formula & space group & system & functional & formation energy E$_{f}$ [eV] \\
\hline
ScSbTe$_{3}$ & R3m, No. 160 & neutral antimony monovacancy (V$_\text{Sb}$), Sb-rich conditions & r²SCAN+rVV10 & 0.2 \\
erbium iron germanide (Er$_{3}$Fe$_{4}$Ge$_{4}$) & Immm, No. 71 & neutral iron monovacancy (V$_\text{Fe}$), Fe-rich conditions & r²SCAN & 0.6 \\